Computed values

- gaseous FeCpEt(CO)2⁻, doublet, anion of: dicarbonyl(cyclopentadienyl)(ethyl)iron: ωB97M-V//ωB97X-D3(BJ) electronic energy of the quartet relative to the doublet 0.30 eV
- gaseous Ru(CO)(tBu-dad)⁻, doublet, anion of: carbonyl(1,4-di-tert-butyl-1,4-diazabutadiene)ruthenium: r2SCAN-D4//ωB97X-D3(BJ) electronic energy of the quartet relative to the doublet 0.12 eV